First-principles data

At the ωB97M-V/SMD//B3LYP-D4 level, Si-N bond breaking by H2O (H3PO4-assisted, aqueous, Si3N4 cluster model Si(NH2)F2-NH2) (associative attack at 1 molar etchant, with 3 more water molecules included explicitly) (remark: this method missed its lab check) shows an electronic energy of the sixth intermediate relative to the separated reactants (adduct) of -167.5 kJ/mol, an electronic energy of the seventh transition state relative to the separated reactants (Si-N breaks) of -99.4 kJ/mol and an Eel(product complex) − Eel(separated reactants) of -172.1 kJ mol⁻¹.
According to ωB97M-V/SMD//B3LYP-D4, Si–N bond cleavage in Si(NH2)3-NHSi(CH3)3 (a cluster model of SiCN) by H3PO4 in aqueous solution (associative attack at 1 molar etchant, with 3 more water molecules included explicitly) (remark: this method missed its lab check) has an electronic energy of the sixth intermediate relative to the separated reactants (adduct) of -186.7 kJ/mol, an electronic energy of the seventh transition state relative to the separated reactants (H transfer) of -149.6 kJ/mol, an electronic energy of the seventh intermediate relative to the separated reactants (adduct) of -212.2 kJ/mol, an electronic energy of the eighth transition state relative to the separated reactants (H transfer) of -167.5 kJ/mol, an electronic energy of the eighth intermediate relative to the separated reactants (adduct) of -177.4 kJ/mol and an electronic energy of the ninth transition state relative to the separated reactants (Si-N breaks) of -143.6 kJ/mol.
According to ωB97M-V/SMD//B3LYP-D4, Si-N bond breaking by H2O (HF-assisted, aqueous, Si3N4 cluster model Si(NH2)2F-NHSiH3) (associative attack at 1 molar etchant, with 3 more water molecules included explicitly) (remark: this method missed its lab check) has an electronic energy of the sixth intermediate relative to the separated reactants (adduct) of -154.6 kJ/mol, an electronic energy of the seventh transition state relative to the separated reactants (Si-N breaks) of -131.5 kJ/mol and an Eel(product complex) − Eel(separated reactants) of -161.2 kJ mol⁻¹.